First-principles data

r2SCAN+rVV10 gives a neutral vacant S site in low-temperature GeS2 in Fdd2, No. 43 (16b site (0.09, 0.27, 0.41), under S-rich conditions) a unrelaxed formation energy of 2.26 eV and a change of net moment of 0.0 μB.

r2SCAN+rVV10 gives Mg4Se5Zn (11-20) in R3m, No. 160 (Mg4Se5Zn-terminated, with Mg4Se5Zn beneath, from the bulk band edges) an ionization potential of 6.28 eV.

DFT-r2SCAN gives B2 PtTi (310) in Pm-3m, No. 221 (PtTi-terminated, with PtTi beneath) a work function of 4.06 eV.

r2SCAN with HSE06 band edges predicts that a F-on-O substitution in O9S2TlV in P212121, No. 19 (lattice site 4a (0.21 0.23 0.62), growth environment most favourable for its incorporation) (remark: further charges may be stable) has a formation energy with Fermi level at valence band top (charge +1) of -1.38 eV and a formation energy with Fermi level at valence band top (charge 0) of 0.27 eV.

DD-RSH-CAM gives O vacancy in Cd3SiO5 in P4/nmm (site 2c at 0.25 0.25 0.89) (remark: further charges may be stable) a transition level above valence band (+2/0) of 2.95 eV and a transition level below conduction band (+2/0) of 0.78 eV.

r2SCAN with HSE06 band edges predicts that Ga on C's site in 4H-SiC in P63mc (site 2b at 1/3 2/3 0.44) (remark: further charges may be stable) has an emission width at 300 K (hole capture at charge -1) of 0.41 eV.

r2SCAN with HSE06 band edges predicts that a F-on-O antisite defect in BaCF2O3Zn in P63/m, No. 176 (remark: further charges may be stable) has a zero phonon line (hole capture at charge -1) of 3.68 eV, a relaxation energy (hole capture at charge -1) of 1.62 eV, a mean phonon energy (hole capture at charge -1) of 79 meV, a classical barrier to nonradiative capture (hole capture at charge -1) of 0.66 eV, an emission peak if radiative (hole capture at charge -1) of 2.06 eV and an emission width at 300 K (hole capture at charge -1) of 0.88 eV.

r2SCAN+rVV10 gives a neutral Cs vacancy in CsPd2Bi2 in C2/m (Cs-rich) a unrelaxed formation energy of 2.32 eV and a change of net moment of 0.0 μB.

r2SCAN+U gives a random alloy of V1.75In0.25O3 in C2/c a formation energy of -2.42 eV per atom.

r2SCAN+rVV10 with HSE06 band edges predicts that a N-on-C substitution in C9H21P in P-1, No. 2 (2i site, fractional coordinates 0.22, 0.33, 0.44, in equilibrium with the competing phases the host would decompose into) has a formation energy with Fermi level at valence band top (charge +1) of -0.19 eV, a formation energy with Fermi level at valence band top (charge 0) of 2.06 eV and a formation energy with Fermi level at valence band top (charge -1) of 5.05 eV.

DFT-HSE06 predicts that diffusion of interstitial P in zinc-blende CdTe (q = -1) (remark: In r2SCAN, at the highest saddle, a mostly filled level lies 0.28 eV above the host's conduction edge, so with that method's gap the defect may not hold this charge there) has a migration barrier (in all three dimensions) of 0.59 eV.

DFT-HSE06 predicts that a C-on-Se substitution in 2H-Se2W (remark: further charges may be stable) has a zero phonon line (hole capture at charge -1) of 0.88 eV, a relaxation energy (hole capture at charge -1) of 0.06 eV, an emission peak if radiative (hole capture at charge -1) of 0.83 eV and an emission width at 300 K (hole capture at charge -1) of 0.13 eV.

r2SCAN+rVV10 with HSE06 band edges predicts that a Li-on-Zn substitution in In2SeTe3Zn in P1, No. 1 (under the most favorable growth conditions for the defect) has a formation energy with Fermi level at valence band top (charge 0) of 1.09 eV and a formation energy with Fermi level at valence band top (charge -1) of 1.14 eV.

DFT-r2SCAN gives shandite Rh3S2Sn2 (01-12) (S-terminated, with 2 Rh beneath) a work function of 5.11 eV.

r2SCAN+rVV10 gives CeKS4Si (010) in P21/m, No. 11 (terminated by half a plane of S, with KCeSiS2 beneath) a surface energy of 0.41 J/m².

r2SCAN+rVV10 predicts that Au2Ba4Sr5 in P2/m, No. 10 has an exfoliation energy of 40.0 meV/Å², an exfoliation energy of 120 meV/atom, a layer states at Fermi level of 1.12 per eV per atom, a layer work function of 2.53 eV and a layer thickness between outermost nuclei of 14.79 Å.

r2SCAN+rVV10 with HSE06 band edges gives a vacant Se site in Ag2AsCuSe4 in I-4, No. 82 (under the most favorable growth conditions for the defect) (remark: further charges may be stable) a formation energy with Fermi level in mid gap of 0.86 eV.

r2SCAN+rVV10 with HSE06 band edges gives interstitial Mo in 2H-MoSe2 in P63/mmc (in the growth that favours it most) a formation energy with Fermi level at valence band top (charge +3) of 2.67 eV, a formation energy with Fermi level at valence band top (charge +1) of 3.67 eV, a formation energy with Fermi level at valence band top (charge 0) of 4.82 eV, a formation energy with Fermi level at valence band top (charge -1) of 6.00 eV, a formation energy with Fermi level at valence band top (charge -2) of 7.37 eV and a formation energy with Fermi level at valence band top (charge -3) of 8.91 eV.

DFT-HSE06 predicts that N on Si's site in orthorhombic ZnSiN2 in Pna21 has a transition level above valence band (+1/0) of 2.29 eV, a transition level below conduction band (+1/0) of 2.55 eV, a transition level above valence band (0/-1) of 3.13 eV, a transition level below conduction band (0/-1) of 1.70 eV, a transition level above valence band (-1/-2) of 4.08 eV and a transition level below conduction band (-1/-2) of 0.76 eV.

r2SCAN+rVV10 with HSE06 band edges predicts that a N-on-Te substitution in SeTe2Zn3 in Cc, No. 9 (lattice site 4a (0.39 0.25 0.64), growth environment most favourable for its incorporation) has a formation energy with Fermi level in mid gap of 1.60 eV.

r2SCAN with HSE06 band edges gives a Cr-on-Y substitution in FNaO4PY in C2/m, No. 12 (remark: further charges may be stable) a zero phonon line (hole capture at charge -1) of 3.97 eV, a relaxation energy (hole capture at charge -1) of 1.48 eV, a mean phonon energy (hole capture at charge -1) of 67 meV, a lower bound on the Huang Rhys factor (hole capture at charge -1) of 22.2, a classical barrier to nonradiative capture (hole capture at charge -1) of 1.05 eV and an emission peak if radiative (hole capture at charge -1) of 2.49 eV.

DFT-r2SCAN gives h-InO3Y (11-20) (O-terminated, with 2 O, 3 In, 2 O, O and Y6O6 beneath) a surface energy of 1.04 J/m².

DFT-r2SCAN predicts that gamma-Li3O4P (100) (Li2O2-terminated, with PO beneath, from the bulk band edges) has an ionization potential of 6.55 eV.

DFT-HSE06 predicts that BiO11Sr2V3 (10-1) in P-1, No. 2 (O-terminated, with O, O, SrO, SrVO, BiVO2 and V beneath, from the bulk band edges) has an ionization potential of 7.52 eV.

DFT-r2SCAN predicts that a dilute Si solute in L12 FeNi3 (remark: it replaces Fe) has a heat of solution at saturation of 0.30 eV and a change of volume of -1.5 Å³ per solute atom.

r2SCAN with HSE06 band edges gives an O interstitial in AgNa3O2 in Ibam, No. 72 (under the most favorable growth conditions for the defect) (remark: further charges may be stable) a formation energy with Fermi level in mid gap of 1.49 eV.

DFT-HSE06 gives a random alloy of Sc0.375Y0.625VO4 in I41/amd a computed band gap of 4.33 eV.

DFT-r2SCAN predicts that KNaNbNdO5 (100) in P4/nmm, No. 129 (terminated by 2 O, with KNaNdNbO beneath) (remark: 4f levels left out) has a computed gap at face of 3.42 eV.

DFT-r2SCAN predicts that a random alloy of Ti2Al0.5Ga0.5C in P63/mmc, No. 194 has a mean nearest neighbour distances (Ti–Al) of 2.86 Å, a mean nearest neighbour distances (Ti–Ga) of 2.85 Å, a mean nearest neighbour distances (Al–Al) of 3.04 Å, a mean nearest neighbour distances (Al–Ga) of 3.06 Å and a mean nearest neighbour distances (Ga–Ga) of 3.10 Å.

DFT-r2SCAN predicts that a dilute Ag solute in Ca2N5W2 in C2/m, No. 12 (remark: it replaces Ca; with a chemical potential of -2.83 eV for the replaced atom) has a heat of solution from its element of 0.68 eV.

DFT-HSE06 predicts that Tm on Mg's site in MgGa2SiAs4 in I-42m (remark: 4f levels left out) has a transition level above valence band (+1/0) of 1.54 eV and a transition level below conduction band (+1/0) of 0.01 eV.

DFT-r2SCAN predicts that tetragonal LaO4V (110) in I41/amd, No. 141 (terminated by 2 O, with LaV beneath, from the bulk band edges) has an ionization potential of 7.68 eV.